Within HSE06, Sr2Sc2O5 [C2/m] is found to have an a of 11.53 angstrom, a lattice parameter b of 4.126 angstrom, a lattice constant c of 6.097 angstrom, a mass per unit volume of 4.299 g cm⁻³, an average nearest-neighbor distance of 2.109 angstrom and a β angle of the conventional unit cell of 113.2 degrees.